Calculated properties

r2SCAN-D4/SMD//B3LYP-D4 gives peroxyacetic acid oxidation of the Ge-Ge bond in Ge(GeH3)(SiH3)(OH)-GeH3, a cluster model of SiGe, in water (one-step oxidation, [etchant] = 1 M, 3 extra explicit H2O) (remark: this method missed its lab check; another saddle is lower in this method; ωB97M-V's barriers for Ge and SiGe are far above those from measured etch rates) a log10 k (Eyring, per bond, k in s⁻¹, 25 °C, 1 M etchant) of -1.1. r2SCAN gives silver interstitial in hydrogenated silicon nitride glass (SiN:H), 20 at.% hydrogen (electron chemical potential at midgap) (remark: not checked against measurements; the glass is a bond-switching model; the guest binds to a flaw of the glass in some cells) a thermodynamically stable charge state of 1 e. RPBE//rev-vdW-DF2 gives I(ads) on RuAl(100) (Al termination, O precoverage 13.0 nm⁻²) (supercell area of 1.07 nm²) (remark: the same calculation in rev-vdW-DF2 missed its lab check on clean surfaces; the surface itself rearranges; the layer rearranges into a lower form than its reference; the layer has a lower arrangement that the search missed; may include a further rebuilding of the surface) a binding energy to the surface (negative if bound) of -1.80 eV. r2SCAN+rVV10 predicts that initially unpassivated molybdenum (100) surface with hydrogen adsorbed to an areal density of 10.1 atoms/nm² (0.79 nm² supercell) (remark: from a provisional projection; r2SCAN+rVV10's magnetism here may be an artefact) has an average ICOHP of the H-Mo bonds for added H coordinated to 2 Mo of -2.22 eV and an ICOBI-derived mean bond order of H–Mo bonds formed by added H having 2 Mo in the first coordination shell of 0.35. ωB97M-V/C-PCM//B3LYP-D4 gives H3PO4-assisted hydrolysis of the Ge–Si bond in the SiGe cluster model GeH2(OH)-SiH3 in aqueous solution (3 extra explicit H2O, [etchant] = 1 M, direct route, no adduct) (remark: this method missed its lab check; ωB97M-V's barriers for Ge and SiGe are far above those from measured etch rates) an effective activation Gibbs energy at 25 °C (maximum rise above the lowest preceding minimum, reactants included) of 188.3 kJ/mol and a log10 k (Eyring, per bond, k in s⁻¹, 25 °C, 1 M etchant) of -20.2. PBEsol gives diffusion of the pair of substitutional P and a vacancy on Si sites along the coincidence interface of tetragonal MoSi2(110) with Ti-terminated TiN(111) (matched at 4:9 surface cells, rotated by 0.1°, TiN strained by 0.9% and 0.6%) (remark: the same calculation in r2SCAN missed its lab check; an idealized interface) a defect segregation energy with respect to bulk MoSi2 (negative = bound) of -1.39 eV. ωB97M-V//ωB97X-D3(BJ) predicts that the product complex of the gas-phase silylation Sc(Me-amd)3 + SiH4 → Sc(Me-amd)2(SiH3) + HMe-amd (singlet; HMe-amd: N,N'-dimethylacetamidine, Me-amd: N,N'-dimethylacetamidinate) (remark: not checked against measurements) has an enthalpy at 298 K with respect to the infinitely separated reactants of 61.4 kJ/mol. RPBE//rev-vdW-DF2 gives adsorbed SiCl4 on the Si-terminated (111) surface of C54-phase TiSi2 at a CH3 precoverage of 8.8 nm⁻² (supercell area of 1.36 nm²) (remark: the same calculation in rev-vdW-DF2 missed its lab check on clean surfaces; the surface itself rearranges; may include a further rebuilding of the surface) a binding energy to the surface (negative if bound) of 0.19 eV and an adsorption energy difference from the bare surface (positive if weaker) of -0.02 eV. r2SCAN on HSE06 geometries predicts that a complex of a nitrogen-on-boron antisite and magnesium incorporated on the boron sublattice in h-boron nitride (space group P63/mmc, no. 194) (at the measured lattice, charge +2, spin 1/2, about C1 symmetry, nucleus: Mg with 4 N at 1.94 to 2.11 Å, part of the defect, 1.97 Å from the atom with the most spin) (remark: the isotropic part lacks core polarization) has an isotropic HFCC of magnesium-25 of 6.51 MHz and a ²⁵Mg axial hyperfine parameter b (A∥ = a + 2b) of -0.59 MHz. PBEsol ΔSCF on r2SCAN+rVV10 geometries gives an O atom (in CO; bonded to C; O-C 1.18 Å) of reacted Cr(CO)6 (split into C4CrO4 (on Rh) and 2 × CO (on Rh)) on clean Rh(111) surface (coverage = 1.01/nm2) (remark: not checked against measurements; other products may be lower) a ΔBE(O 1s) vs. O bonded to C in Cr(CO)6(g) (adsorbate-free surface work function Φ added) of -4.15 eV. PBEsol gives the Σ9 (221)[1-10] symmetric tilt grain boundary in fcc Al (loading along the GB normal at 0 K, no Poisson relaxation, 80-site bicrystal cell, narrowest dimension 5.6 Å, GB separation 14 Å, cutoff 450 eV, strain from clean bicrystal length L0, σ > 0 in tension) (remark: a rearranged structure's, as it has already given way in part) a tensile stress at 21% strain of 8.5 GPa, a tensile stress at 24% strain of 9.3 GPa, a tensile stress at 24.75% strain of 7.9 GPa and a tensile stress at 25.5% strain of 8.2 GPa. HSE06 on r2SCAN geometries gives an O atom (bonded to 3 In; 3.56 Å from the defect) at an O vacancy holding one H (charge -1; as H on metal; the missing O was bonded to 2 In and 2 Zn; nearest metals In at 1.7 Å, In at 2.0 Å, Zn at 2.3 Å, Zn at 2.9 Å and Ga at 3.6 Å) in amorphous phase of In-Ga-Zn-O with 5:1:3 cation stoichiometry (remark: such values missed their lab check; a learned potential made the glass; it may ionize in a larger cell; metals trap two of the electrons, and in HSE06 such forms are almost never as stable as charge +1) a NQCC C_Q for ¹⁷O of 4.73 MHz. PBEsol on rescaled r2SCAN geometries gives the V_B–F complex in hafnium diboride (HfB2) (space group P6/mmm, no. 191) (F with 3 Hf and 4 B neighbors, incl. vacancy formation, μ_F from HF with H2 released, μ_B from pure B) (remark: not checked against measurements) an E_sol (no ZPE) of 5.90 eV and a dissolution energy with r2SCAN zero-point correction of 5.88 eV. HSE06-D3(BJ)//r2SCAN+rVV10 predicts that the etch step *Y + *OH + HF(g) + H2O(g) → *Y-F + H2O(g) + H2O(g) (HF turning OH into H2O, with H2O as the proton's relay) on hydroxylated bixbyite Y2O3(111), with 3.1 bridging OH per nm² (1.94 nm² supercell) (remark: not checked against measurements; a higher saddle may lie on the way; a lower path may exist) has a maximum energy climb along the path through desorption, from any state to a later one of 1.86 eV. r2SCAN gives La on Hf's site next to Ti on Hf's site in HfZrO4 (space group Pc) (polar orthorhombic phase, Hf and Zr in alternate (001) planes, charge -1) a Bader charge on a single O atom at 4.2 Å from the defect centre of -1.33 e and a Bader charge on a single O atom at 4.3 Å from the defect centre of -1.33 e. HISS predicts that H at an interstitial site in amorphous InGaZnO4 formed by cooling at 270 K/ps (Δμ = 0 relative to ½H2, EF = CBM, sample 8 with 168 atoms) (remark: a learned potential made the glass; not checked against measurements) has a minimum formation energy among the sites for charge +1 of -0.70 eV.